At the HSE12s level, the (010) surface of imiterite (Ag2HgS2) (P21/c) (7.9 Å film) shows an E_vac − E_VBM of 5.9 eV.
At the HSE12s level, a (001)-oriented surface of Ta2CuO6 (P-1) (11.9 Å film) (remark: not the ground state) shows an E_vac − E_VBM of 6.9 eV.
According to HISS+SOC, a (001)-oriented surface of TiBaO3 (C2/m) (18.1 Å film) has an E_vac − E_VBM of 7.7 eV.
According to HSE06, a (11-20)-oriented surface of CuKSe (P6_3/mmc) (4.1 Å film) has an E_vac − E_VBM of 4.2 eV.
At the rVV10 level, a sheet of HfZr2S3Te3 (P1) (1 layer) shows an E_vac − E_VBM of 5.2 eV.
According to HSE06@PBE, a sheet of Sb4Se3Te3 (Cm) (2 layers) (remark: doubtful) has an E_vac − E_VBM of 5.2 eV.
According to HSE06, a (100)-oriented surface of Cd2OSe (Pnma) (6.0 Å film) has an E_vac − E_VBM of 5.4 eV.
At the r2SCAN level, the (010) surface of La4Bi2AsN2 (C2/m) (8.3 Å film) shows an E_vac − E_VBM of 2.9 eV.
According to HSE06, a (11-20)-oriented surface of Cd4Se3Te (R3m) (6.6 Å film) has an E_vac − E_VBM of 6.0 eV.
At the MS-PBEl level, Te_Br in a sheet of Sc2O2ClBr (1 in 4) (remark: doubtful) shows an E_vac − E_VBM of 6.3 eV.
At the OFR2 level, a (010)-oriented surface of PdAg2F4 (P2_1/c) (13.1 Å film) shows an E_vac − E_VBM of 5.8 eV.
At the r2SCAN level, a (11-20)-oriented surface of RhSrF6 (R-3m) (3.6 Å film) shows an E_vac − E_VBM of 7.5 eV.
At the PBEsol level, Pb_Sn (next to 4 S and 2 Se) in a sheet of Sn2HfS3Se3 (16.7% Pb) shows an E_vac − E_VBM of 6.0 eV.
According to HSE06, the (010) surface of BaMgF4 (Cmcm) (7.2 Å film) has an E_vac − E_VBM of 9.7 eV.
At the MS-PBEl level, a (100)-oriented surface of In6PSb5 (C2) (20.4 Å film) shows an E_vac − E_VBM of 4.5 eV.
At the BEEF-vdW level, a (110)-oriented surface of Zn2Ag3F8 (C2/m) (11.1 Å film) shows an E_vac − E_VBM of 7.4 eV.
According to PBEsol, a (010)-oriented surface of barytocalcite CaBaC2O6 (7.8 Å film) has an E_vac − E_VBM of 5.7 eV.
At the HSE12s+SOC level, a (010)-oriented surface of Al2B2N3As (Cm) (6.6 Å film) (remark: doubtful: this k-mesh is coarse for a metal) shows an E_vac − E_VBM of 4.9 eV.
At the HSE06+D3 level, a sheet of TlCl2Br (Cm) (1 layer) (remark: doubtful) shows an E_vac − E_VBM of 8.4 eV.
According to WC, the (100) surface of Cs2PdH4 (P42/mnm) (12.2 Å film) has an E_vac − E_VBM of 4.0 eV.
According to LDA, a (11-20)-oriented surface of AgLiC2 (P-6m2) (3.8 Å film) has an E_vac − E_VBM of 6.7 eV.
At the WC level, a (100)-oriented surface of MgRbSb (P4/nmm) (7.3 Å film) shows an E_vac − E_VBM of 3.4 eV.
At the N12 level, a (11-20) film of PbSnTe2 (about 9 Å thick ({110} on the underlying cubic axes)) shows an E_vac − E_VBM of 4.2 eV.
According to r2SCAN, a (11-20)-oriented surface of rhombohedral KO3I (R3m) (6.2 Å film) has an E_vac − E_VBM of 6.5 eV.
According to r2SCAN, a (11-20)-oriented surface of Zn2HgMgS4 (R3m) (5.9 Å film) has an E_vac − E_VBM of 6.2 eV.
At the r2SCAN level, a (11-20)-oriented surface of KRb2At3 (P-3m1) (5.2 Å film) shows an E_vac − E_VBM of 5.5 eV.
At the r2SCAN level, a (110)-oriented surface of InKSe (Cmcm) (11.8 Å film) shows an E_vac − E_VBM of 4.0 eV.
At the HSE06 level, the (010) surface of ScIn2GaN4 (Cm) (6.4 Å film) shows an E_vac − E_VBM of 4.9 eV.
At the HSE06 level, a (101)-oriented surface of scheelite-type VScO4 (8.8 Å film) shows an E_vac − E_VBM of 7.5 eV.
According to HSE06, a (010)-oriented surface of InCsBr3 (P-1) (22.5 Å film) has an E_vac − E_VBM of 6.4 eV.
According to rVV10, a sheet of AlAsSiS (P3m1) (2 layers) (remark: doubtful) has an E_vac − E_VBM of 5.8 eV.
At the HSE06 level, a (110)-oriented surface of RuCs2Cl6 (Fm-3m) (14.3 Å film) shows an E_vac − E_VBM of 6.9 eV.